Calculated properties

| Formula | Symmetry | Case | Functional | Volume [Å^3/atom] |
|---|---|---|---|---|
| Ga4PAs2Sb | Pm | -1.2% biaxial strain in the (001) plane | GFN1-xTB (tight binding) | 24.4 |